r2SCAN predicts that Ga2Mn6BaK3As8 [#164] has a net magnetization of 0.00 Bohr magnetons per atom.

HSE06+D3 predicts that BSe [#164] has a net magnetization of 0.00 Bohr magnetons per atom.

r2SCAN predicts that TbB12 [#225] (remark: 4f moments left out) has a net magnetization of 0.00 Bohr magnetons per atom.

r2SCAN predicts that Mo2Ti3ScC6 [#166] has a net magnetization of 0.00 Bohr magnetons per atom.